Simulation summary

crystal; symmetry; functional; result
lithium aluminum zirconium sulfide (LiAlZr2S6); P-31m; r2SCAN+rVV10; net magnetic moment μ 0.0 Bohr magnetons per atom
potassium copper nickel fluoride (K2CuNiF6); I4/mmm; HSE; calculated minimum direct band gap 3.15 eV
strontium cerium oxide (Sr2CeO4); Pbam; the RPA on formation and cohesion (on PBEsol's orbitals); formation energy in the random phase approximation -3.29 eV atom⁻¹
LaYCl3; C2/m; HSEsol; volume 28 A^3/atom